Calculated properties

Crystal & Symmetry & System & Functional & Theoretical smallest direct gap [eV] \\
\hline
monoclinic HgI4Mg & P2_1/m & atomically thin sheet, number of layers: 2 & MS2 & 2.101 \\
(1 0 1) tetragonal GeMg4Si surface & P4/mmm & d_slab = 10.9 Å & HSE03 & 0.786 \\